- hydroxylated m-HfO2(001) at a bridging OH coverage of 7.6 nm⁻², C atom (bonded to H, 2 C and Hf, and to Hf of the surface) of intact adsorbed HfCp(NMe2)3, coverage = 0.95/nm2: PBEsol ΔSCF on r2SCAN+rVV10 geometries (remark: its lab check passed, but had no case like this; partly dissociated, with a bond stretched by over 18%; at best metastable, as a reacted form is lower) BE(C 1s) relative to E_vac of the surface prior to adsorption (single-line experimental calibration) 288.75 eV